First-principles data

Within r2SCAN, Hf6RuSn2 [P-62m] is found to have a plasma energy ħω_p of 3.73 eV, a r.m.s. Fermi speed of 3.71 ×10⁵ m/s, an electrical resistivity times electron MFP of 14.9 ×10⁻¹⁶ Ω m², a lowest Drude plasma frequency of 1.87 eV, a ħω_p (max) of 5.89 eV and an electrical resistivity times electron mean free path (ρ·λ) for transport along the best axis of 6.64 ×10⁻¹⁶ Ω m².